DFT results

compound; case; functional; remark; C_Q (e²qQ/h) of ¹¹⁵In [MHz]; quadrupolar asymmetry parameter ηQ
a-In–Ga–Zn–O with cation ratio In:Ga:Zn = 10:1:1; "In atom (bonded to 6 O; 2.14 Å from the defect) at an O vacancy (charge 0; the missing O was bonded to 3 In; nearest metals In at 2.1 Å, In at 2.2 Å, In at 2.8 Å, In at 3.6 Å and In at 3.6 Å)"; r²SCAN; "such values missed their lab check, which had only other elements; a learned potential made the glass; it may ionize in a larger cell; includes a lasting rearrangement of the glass"; -257; 0.48